DFT results

triclinic barium tungsten telluride BaW2Te5 (No. 2)
functional: DFT (r2SCAN)
net magnetic moment: 0.00 μB per atom